Simulation summary

| crystal | symmetry | functional | remark | ΔE_mix vs. P3m1 Ga2AlSbAs2 and P3m1 In2AlSbAs2 [meV/atom] |
|---|---|---|---|---|
| InGa5Al3Sb3As6 | P31m | DFT-r2SCAN | doubtful: it includes the strain energy of another functional's geometry | -7.519 |